DFT results

We ran RPBE on Co-site W at the Σ11 symmetric tilt grain boundary with (113) boundary plane and [11̄0] tilt axis in fluorite CoSi₂ (1 solute atom per 0.94 nm²) (remark: not checked against measurements) and found that its E_seg,min (from a substitutional site in bulk CoSi₂, negative if bound) is -1.65 eV.